First-principles data

Task: estimate the r2SCAN molecular dynamics result for the recoil ejection of Cl from the surface of (100) surface of TiN, initially bare, with 8.4 chlorine atoms added per square nanometer (PKA: outermost Cl with 1 Cl–Ti bond to the surface, E_PKA = 3.678 eV, direction: outward normal, cell: 0.71 nm², temperature: 0 K, one trajectory).
Answer: displacement of Cl along the outward surface normal after 13.73 fs 0.58 Å, displacement of Cl along the outward surface normal after 26.57 fs 1.02 Å, displacement of Cl along the outward surface normal after 46.21 fs 1.54 Å and displacement of Cl along the outward surface normal after 71.48 fs 2.04 Å

Q: What does r2SCAN molecular dynamics give for the recoil ejection of Cl from the surface of H-passivated Si(100)-2×1 (one H on every dimer atom) after H-to-Cl exchange at an areal density of 0.8 nm⁻² (PKA: outermost Cl with 1 Cl–Si bond to the surface, E_PKA = 5.013 eV, direction: outward normal, cell: 1.18 nm², temperature: 0 K, one trajectory)?
A: The displacement of Cl along the outward surface normal after 10.17 fs is 0.51 Å, the displacement of Cl along the outward surface normal after 22.44 fs is 1.04 Å, the displacement of Cl along the outward surface normal after 35.64 fs is 1.51 Å, the displacement of Cl along the outward surface normal after 53.24 fs is 2.01 Å and the displacement of Cl along the outward surface normal after 77.44 fs is 2.54 Å.

Task: estimate the r2SCAN molecular dynamics result for the recoil ejection of Cl from the surface of chlorinated monoclinic HfO2(-111), with 2.3 terminal Cl and 6.9 bridging Cl per nm² (outward normal impulse on the chlorine atom, bound to the surface via 2 hafnium neighbors and recessed 0.69 Å from the highest atom, recoil energy 6.276 eV, one trajectory in a 1.31 nm² cell at 0 K).
Answer: displacement of Cl along the outward surface normal after 9.17 fs 0.52 Å, displacement of Cl along the outward surface normal after 19.6 fs 1.06 Å, displacement of Cl along the outward surface normal after 29.52 fs 1.50 Å, displacement of Cl along the outward surface normal after 43.26 fs 2.03 Å, displacement of Cl along the outward surface normal after 59.35 fs 2.55 Å and displacement of Cl along the outward surface normal after 77.29 fs 3.05 Å